First-principles data

We ran RPBE on W-for-Si substitution at the Σ11 (113)[11̄0] symmetric tilt grain boundary in cubic fluorite-type NiSi₂ (0.72 nm² per solute atom) (remark: not checked against measurements; the cut leaves faces that lie above the crystal's plain ones) and found that its Rice-Wang change in cleavage work per impurity atom (negative when embrittling), impurity at its minimum-energy site on either cleaved surface is 0.98 eV. When the reaction C2H6* → 2 CH3* on Al/Cu-terminated θ-CuAl2(101) is calculated with harmonic transition-state theory on RPBE//rev-vdW-DF2 (remark: the reactant is unbound in this method, so this means little), the log10(k_f/s⁻¹) at 200 °C is -12.1, the log10(k_f/s⁻¹) at 300 °C is -7.7 and the log10(k_f/s⁻¹) at 400 °C is -4.7. When the reaction SiH3(NiPr2) → SiH3* + NiPr2* (dissociative adsorption) on (110) face of tungsten with 0.5 monolayer of atomic oxygen in a (2×1) superstructure on threefold-coordinated hollow sites (surface supercell of 1.13 nm²) is calculated with transition-state theory on rev-vdW-DF2//r²SCAN+rVV10 (remark: r2SCAN+rVV10 missed its lab check on barriers; a barrierless path may exist), the common logarithm of the rate constant in s⁻¹ for the adsorbed reactant to cross the barrier at 100 °C is -8.3, the common logarithm of the rate constant in s⁻¹ for the adsorbed reactant to cross the barrier at 200 °C is -3.8, the common logarithm of the rate constant in s⁻¹ for the adsorbed reactant to cross the barrier at 300 °C is -0.9 and the common logarithm of the rate constant in s⁻¹ for the adsorbed reactant to cross the barrier at 400 °C is 1.2. We ran ωB97M-V//ωB97X-D3(BJ) on gaseous Mn(C2H4)(CO)2 (name: dicarbonyl(ethylene)manganese) (remark: not checked against measurements; spin-contaminated) and found that its EA_ad is 1.13 eV. When gaseous ZnCl2(py) (name: dichloro(pyridine)zinc) is calculated with G0W0@ωB97X-D3(BJ)//ωB97X-D3(BJ), the E_B of occupied level 1 (numbered from the HOMO, degenerate levels grouped) is 10.6 eV. We ran LAK on r²SCAN geometries on an O atom (bonded to 1 In and 3 Zn; 3.03 Å from the defect) at an O vacancy holding one H (charge -1; as H on metal; the missing O was bonded to 1 In and 3 Zn; nearest metals Zn at 1.5 Å, Zn at 1.9 Å, In at 2.2 Å, Zn at 2.7 Å and Zn at 2.9 Å) in indium zinc oxide (amorphous, 1 In per 3 Zn) (remark: such values missed their lab check; a learned potential made the glass; it may ionize in a larger cell; metals trap two of the electrons, and in HSE06 such forms are almost never as stable as charge +1; the sign means little, as η is near 1) and found that its electric quadrupole coupling constant C_Q of the O-17 nucleus is -2.79 MHz. When an O atom (neighbours Ga at 1.89 Å (which has 5 O), Zn at 2.04 Å (4 O), In at 2.19 Å (6 O), In at 2.32 Å (7 O)) in a-InGaZnO (In:Ga:Zn = 1:2:1) (sample 7, generated by quenching, no defect introduced, smeared by 1 eV, energy axis anchored to the peak position measured for ZnO) is calculated with r²SCAN with half a core hole (remark: not checked against measurements; a learned potential made the glass), the cross section at the 1st of 4 maxima in the O K-edge NEXAFS spectrum is 1.37 Mb, the O K-edge XANES peak height (absolute cross section, 2nd of 4 peaks) is 1.05 Mb, the absolute height of the 3rd of 4 oxygen K-edge absorption peaks is 0.60 Mb and the O K-edge XAS peak cross-section (peak 4 of 4) is 0.47 Mb. When the band of the Mo-O stretch of O bonded to Mo and Ru (one mode per cell) at the reacting site after the step MoO2Cl* → MoO2* + Cl* (earlier: MoO2Cl2 dissociates at its bond to Cl) on clean (0001) surface of ruthenium (simulation cell of 1.0 nm²) is calculated with GGA-PBEsol (remark: not checked against measurements; the product may have lower forms), the IR intensity per cell with the field normal to the surface is 0.1 km/mol. We ran DD-r²SCAN on a nitrogen-on-oxygen substitution (NO) in monoclinic ZrO₂ (space group P2₁/c) (O site with 3 Zr ligands, mean bond length 2.09 Å, net spin moment 1 μB when the charge is 0 and 0 μB when it is -1, metastable geometry at charge -1) (remark: one charge is never the lowest (negative U); the host also self-traps holes; such values missed their lab check) and found that its photoluminescence linewidth at 0 K for recombination of a valence-band hole with the defect in charge state -1 is 0.58 eV. We ran PBEsol on HSE06 geometries on an O vacancy (charge +2; 1.4 Å into the amorphous SiO2 from the interface; nearest its centre are Si at 2.2 Å, O at 2.3 Å and O at 2.3 Å) in a stack of SiO₂ on (11̄00) GaN (remark: atoms' shifts narrowly missed their lab check; one small model of the interface) and found that its defect-induced initial-state ΔE_B(Si 2p) for one atom at a distance of 2.8 Å from the defect center is 0.93 eV, its defect-induced initial-state ΔE_B(N 1s) for one atom at a distance of 2.9 Å from the defect center is 0.92 eV, its defect-induced O 1s core-level binding energy shift (initial-state approximation, single atom at 3.0 Å from the defect centre, lower-valued of 2 groups there) is 0.80 eV, its defect-induced O 1s BE shift without final-state effects (one atom 3.0 Å from the defect center, higher signed value of the 2 site types there) is 1.49 eV, its defect-induced initial-state ΔE_B(Ga 2p) for one atom at a distance of 3.0 Å from the defect center is 1.02 eV and its defect-induced initial-state ΔE_B(Ga 2p) for one atom at a distance of 3.3 Å from the defect center is 0.89 eV. When the reaction SiBr2CH3* → SiBrCH3* + Br* on Si-terminated hexagonal MoSi2(10-11) is calculated with harmonic transition-state theory on optB88-vdW//rev-vdW-DF2 (remark: the same calculation in rev-vdW-DF2 missed its lab check on barriers; the surface itself rearranges; no saddle, as the path falls straight to the products), the common logarithm of the rate constant of the back reaction in s⁻¹ per site, at 300 °C and unit coverages is 4.6. When interstitial O near the interface of amorphous HfO2 on amorphous InGaZn4O7 (0.1 Å into the amorphous InGaZn4O7 from interface 2, bonded to 2 O at charge +2, bonded to 1 Ga + 1 Hf + 1 Zn at charge -2) is calculated with TASK (remark: one site in one model; a metastable level in HSE06; the same calculation in HSE06 missed its lab check), the E_t − E_v (0/-1), a-InGaZn₄O₇ is 1.07 eV.